Computed values

* monoclinic Ag3GeO4 in C2: DFT (r2SCAN) volume 14.6 Å³/atom
* CaFe2O4 in Cmcm: r²SCAN+U+rVV10 shear modulus 93 GPa, Young's modulus 239 GPa